Computed values

r²SCAN on HSE06 geometries predicts that B_Mg-B_Mg in rock-salt MgO (charge -1, spin 1/2, about C2v symmetry, nucleus: Mg with 6 O at 2.03 to 2.18 Å, 2.67 Å from the atom with the most spin, mean of 4 alike) has a C_Q(²⁵Mg) of 5.80 MHz and a Voronoi spin population of the atom of 0.002 electrons.